First-principles data

| compound | space group | method | result |
|---|---|---|---|
| ScIn2NpO8 | Cmmm, no. 65 | r2SCAN | average Bader volume per Sc atom 8.7 Å³; average Bader volume per In atom 11.8 Å³; average Bader volume per Np atom 13.2 Å³; average Bader volume per O atom 14.0 Å³ |
| Y2RuAlC | P4/mmm, no. 123 | r2SCAN | heat of formation -0.45 eV per atom |
| Au12In5Si2 | C2/m | r2SCAN | atomic volume 19.5 A^3/atom |
| KZnCrTe3 | P21/m, no. 11 | r²SCAN+rVV10 | electron effective mass along a direction 14° from [101] 0.38 m₀; electron effective mass along [010] 0.50 m₀; electron effective mass along a direction 7° from [10−1] 1.4 m₀ |
| Rb2KPb2F7 | C2/m | HSE06 | computed lowest direct bandgap 5.69 eV; computed band gap with SOC 4.66 eV; computed E_g^dir (with SOC) 4.78 eV |
| HgMo(SO4)2 | R-3, no. 148 | r²SCAN+U | heat of formation -1.45 eV per atom |
| Sm3HoO6 | R-3 | r2SCAN | nearest-neighbour bond length d(Ho–O) 2.23 angstrom; nearest-neighbour bond length d(Sm–O) 2.28 angstrom |
| LaY3Ti4O12 | Pm, no. 6 | r²SCAN+U | electron eff. mass (19° off the (100) normal) 2.0 m₀; electron effective mass at 19° from the c axis 3.9 m₀; electron effective mass along [010] 4.4 m₀ |